Li8MgNi (P4mm, #99) by r2SCAN → formation energy per atom 0.00 eV per atom
Ba4Al6O13 (I-43m, #217) by PBEsol → formation energy per atom -3.03 eV per atom
As2Te2S (R-3m, #166) by r2SCAN+rVV10 → formation energy per atom -0.04 eV per atom
Hf10C6As5 (P2/m, #10) by r2SCAN → formation energy per atom -0.98 eV per atom